Simulation summary

compound; case; functional; shortest bond length Si-O [Å]; longest bond length Si-O [Å]; height above the adsorbate-free surface's top heavy atom [Å]
hydroxylated α-Al2O3(0001), with 15.3 bridging OH per nm²; "Si atom (in a molecule with no bond to the surface; bonded to 4 O) of intact adsorbed Si(OEt)4, coverage 0.73 per nm²"; r2SCAN+rVV10; 1.62; 1.63; 3.4